DFT-PBEsol predicts that the (100) surface of Ga2NP in Pmn21 (3.5 Å film) has an ionization energy of 5.67 eV. PBE+D3(BJ) gives a sheet of gamma-InSe in R3m (1 layer) an ionization energy of 5.99 eV. RPBE gives the (010) surface of baddeleyite-type NbNO in No. 14 (10.0 Å thick film) an ionization energy of 2.95 eV. DFT-r2SCAN predicts that a sheet of Ge2SSe has an ionization energy of 4.49 eV. DFT-r2SCAN gives a sheet of W2MoTe3Se3 (remark: doubtful) an ionization energy of 5.23 eV. rVV10 predicts that a 2D form of AlB3P4 in No. 12 (2 monolayers) has an ionization energy of 5.23 eV. DFT-PBE predicts that the (0001) surface of Mo3InTe3 in No. 176 (9.2 Å thick film) has an ionization energy of 4.48 eV. HSEsol gives a sheet of CrSiTe3 an ionization energy of 5.42 eV. DFT-r2SCAN predicts that the (11-20) surface of InAlNSb in No. 156 (3.9 Å thick film) has an ionization energy of 5.34 eV. DFT-PBE gives the (100) surface of Hf3SiO8 in No. 65 (9.9 Å thick film) an ionization energy of 6.37 eV. DFT-PBEsol gives the (11-20) surface of BeZn3S3Se in No. 156 (5.6 Å thick film) an ionization energy of 6.12 eV. r2SCAN+rVV10 predicts that a (0001) surface slab of silicon nitride (Si3N4) (film thickness ~7 Å) has an ionization energy of 6.01 eV. r2SCAN+D3(BJ) predicts that a 2D form of Hf2TiS6 in No. 12 (2 monolayers) has an ionization energy of 6.49 eV. HSE06@PBE predicts that the (010) surface of InGa2AlP4 in No. 8 (5.9 Å thick film) has an ionization energy of 6.07 eV. DFT-PBE predicts that the (110) surface of OsRuAs4 in No. 10 (5.3 Å thick film) has an ionization energy of 4.48 eV. DFT-r2SCAN gives the (100) surface of GaAl4As5 in No. 82 (13.5 Å thick film) an ionization energy of 5.11 eV. DFT (LDA) gives the (11-20) surface of HfOTe in No. 156 (8.8 Å thick film) an ionization energy of 5.74 eV. PW91 gives a sheet of Al2BN3 an ionization energy of 5.36 eV. DFT (LDA) gives a 2D form of In2TeSe in No. 156 (3 monolayers) (remark: doubtful) an ionization energy of 5.54 eV. r2SCAN+rVV10 predicts that a 2D form of GaAlO3 (remark: doubtful) has an ionization energy of 8.90 eV. MS2 gives the (001) surface of Li4PH in No. 88 (6.0 Å thick film) an ionization energy of 3.45 eV. DFT-PBE gives the (11-20) surface of AgInTe2 in R3m (7.0 Å film) an ionization energy of 5.02 eV. PBE+D3 gives the (11-20) surface of In2Ga2P3As in No. 160 (6.1 Å thick film) an ionization energy of 5.26 eV. DFT-HSE06 predicts that a (100) surface slab of hafnia (HfO2) (film thickness ~7 Å) has an ionization energy of 6.81 eV.